Simulation summary

substitutional N on an O site with added H near the amorphous SiO₂/amorphous InGaZnO₄ interface, 6.5 Å into the a-InGaZnO₄ from interface 1 by r²SCAN (remark: one site in one model; includes a wider rearrangement of the stack; an unsure charge correction; the passivant doesn't stay bonded at the defect; not checked against measurements) => binding energy (positive if bound) relative to interstitial H 6.0 Å into the amorphous InGaZnO4 (Fermi level at the VBM of amorphous InGaZnO4) 0.33 eV